Simulation summary

At the DFT (r2SCAN) level, CsCdTlP2 (C2/m) (lattice fixed to that of CsCdInP2) shows a hole mass (harmonic mean over directions) of 0.502 m_e.

According to DFT (r2SCAN), Cd2Zn4S2TeSe3 (Cm) (ε_[001] = +1%, uniaxial) has a hole mass (harmonic mean over directions) of 0.298 m_e, an energy relative to the unstrained cell of 0.453 meV/atom and a uniaxial stress, positive in tension of 0.674 GPa.

According to DFT-PBEsol, Ga2S3 (I41md) has a hole mass (harmonic mean over directions) of 0.598 m_e.

At the DFT (r2SCAN) level, SbAs3Te6 (P21/m) (+3.6% biaxial strain parallel to (001), zero out-of-plane strain) shows a hole mass (harmonic mean over directions) of 0.528 m_e, an energy relative to the unstrained cell of 14.05 meV/atom and a mean in-plane stress, positive in tension of 1.744 GPa.

At the DFT (r2SCAN) level, α-rhombohedral B (under biaxial strain of +1.6% in the (11-20) plane) shows a hole mass (harmonic mean over directions) of 0.282 m_e, an energy relative to the unstrained cell of 6.171 meV/atom and a mean in-plane stress, positive in tension of 8.542 GPa. In experiments on unstrained B (β-rhombohedral, R-3m), the hole mass is 1.8 m_e.

According to r²SCAN+D3(BJ), ordered WS0.75Se1.25 (Pm) (under biaxial strain of -0.8% in the (001) plane) has a hole mass (harmonic mean over directions) of 0.785 m_e, an energy relative to the unstrained cell of 2.194 meV/atom and a mean in-plane stress, positive in tension of -2.192 GPa.

According to DFT (r2SCAN), ordered Mg0.25Zn0.75S0.25Te0.75 (Amm2) (ε_[100] = +1%, uniaxial) has a hole mass (harmonic mean over directions) of 0.351 m_e, an energy relative to the unstrained cell of 0.436 meV/atom and a uniaxial stress, positive in tension of 0.551 GPa.

According to MS1, RaSrSTe (R3m) has a hole mass (harmonic mean over directions) of 0.554 m_e.

At the r²SCAN+D3(BJ) level, C18H10Cl2O2S2 (P-1) (at 1 GPa) (remark: doubtful) shows a hole mass (harmonic mean over directions) of 4.270 m_e.

According to DFT (r2SCAN), BaLa2Nb2O9 (I4/mmm) (remark: doubtful) has a hole mass (harmonic mean over directions) of 1.763 m_e.

According to rev-vdW-DF2, ordered Sr0.5Ca0.5Bi2O4 (Cm) (remark: doubtful) has a hole mass (harmonic mean over directions) of 2.215 m_e.

At the optB86b-vdW level, C2H6N10O2 (P-1) (under biaxial strain of +1% in the (001) plane) (remark: doubtful) shows a hole mass (harmonic mean over directions) of 5.506 m_e.